- B5BaO4 (100) (space group Pmn21, #31): r2SCAN surface energy 1.03 J/m²
- CdSe (510) (space group I432, #211): r²SCAN+rVV10 (remark: perhaps lowered by a distortion) surface energy 0.19 J/m²
- Br4KTl (110) (space group P212121, #19): r²SCAN+rVV10 surface energy 0.20 J/m²
- full-Heusler GeMnRh2 (221): r2SCAN surface energy 1.78 J/m²
- chalcopyrite MgSb2Si (116): r2SCAN surface energy 0.58 J/m²
- CdMg2Te3 (13-3) (space group Cc, #9): r²SCAN+rVV10 surface energy 0.44 J/m²
- V2SiO4 (space group Imma), (013) surface: r²SCAN+U (remark: may be polar) surface energy 1.54 J/m²
- wurtzite MnO (21-30) (space group P63mc, #186): r²SCAN+U surface energy 1.12 J/m²
- MnSb2 (111) (space group Pa-3, #205): r2SCAN surface energy 0.59 J/m²
- Mo4CH2 (space group Pbam), (010) surface: r2SCAN surface energy 2.28 J/m²
- BaLi2Sn (101) (space group Pmmn, #59): r2SCAN surface energy 0.47 J/m²
- As7Nb9Pd (12-30) (space group P-6, #174): r2SCAN (remark: perhaps lowered by a distortion) surface energy 1.91 J/m²